DFT results

HSE06 ΔSCF on r2SCAN+rVV10 geometries gives an N atom (in H6HfN3; bonded to 2 H and Hf; accepting an H bond from N; one of 3 alike) of the adsorbed product of the step N-HfCl(NH2)2* + NH3 → N-Hf(NH2)3* + HCl (earlier: HfCl4 binds at N-H and loses Cl as HCl, then NH3 replaces the grafted group's Cl with NH2, releasing HCl (twice)) on β-Si3N4(0001) slab terminated by 6.0 NH2 and 6.0 NH per square nanometer of surface (adsorption density 0.67 nm⁻²) (remark: not checked against measurements; the product may have lower forms) a shift in N 1s core ionisation energy relative to nitrogen attached to 3 H in NH3 gas of -4.36 eV.

HSE06 ΔSCF on r2SCAN+rVV10 geometries gives an N atom (in a molecule with no bond to the surface; bonded to 2 C and Hf; one of 3 alike) of intact adsorbed HfCp(NMe2)3 on non-crystalline SiO2 carrying 4.1 Si-CH3 terminations per nm² of surface (adsorption density 0.69 nm⁻²) (remark: not checked against measurements; one small patch, and a learned potential made the glass) a N 1s BE shift with respect to N attached to 2 C and one Hf in the free CpHf(NMe2)3 molecule of -0.80 eV.